Simulation summary

Q: What does PBEsol give for the band of the Si-O stretch of O bonded to La and Si (the lower in wavenumber of 2 such; one mode per cell) at the reacting site before the step La-O-H* + HfCl4 → La-O-HfCl3* + HCl (earlier: LaCp3 binds at O-H and loses Cp as CpH, then H2O replaces the grafted group's Cp with OH, releasing CpH (twice)) on Q³ α-cristobalite SiO₂(101) surface (4.9 SiOH nm⁻²) (cell covering 1.6 square nanometres) (remark: not checked against measurements; other bonds also changed, which the equation doesn't show; rough, from few k-points)?
A: The infrared band strength per cell, summed over the two in-plane axes is 490 km/mol.